First-principles data

Calculations on Mg substituting for Cu in Cu3N (Pm-3m) (1 in 24) with vdW-DF-C09 (remark: doubtful: it includes the strain energy of another functional's geometry) yield an energy of substitution of -0.71 eV.
Calculations on the Cd(Ag) defect in CsAgTeS3 (P21/c) (1 in every 4 substituted) with GGA-PBEsol yield an energy of substitution of -0.25 eV.
With SG4, we obtain for In substituting for Cd in CdHg3STe3 (Amm2) (1 in 4) (remark: doubtful: it includes the strain energy of another functional's geometry) an energy of substitution of 0.50 eV.
With rev-vdW-DF2, we obtain for Fe substituting for Pt in PtNi3CuAl3 (P4mm) (1 in 4) (remark: doubtful: it includes the strain energy of another functional's geometry) an energy of substitution of 1.44 eV.
Calculations on the Sc(Ti) defect in D019 Ti3In (1 in every 18 substituted) with PET-OMat-S (machine-learned potential) yield an energy of substitution of 0.11 eV.
Calculations on the Li(Pd) defect (14-fold site) in Mg2Pd5P2 (P4/mmm) (1 in every 20 substituted) with HSE yield an energy of substitution of 0.49 eV.
With r²SCAN+SOC, we obtain for the Cl(S) defect in Ti2S3 (titanium sesquisulfide) (R-3) (1 in every 18 substituted) (remark: doubtful: it includes the strain energy of another functional's geometry) an energy of substitution of 0.04 eV.
Calculations on Fe substituting for Ge in Sr3Ga3Ge2TaO14 (P321) (1 in 4) with GGA-PBEsol yield an energy of substitution of 2.65 eV.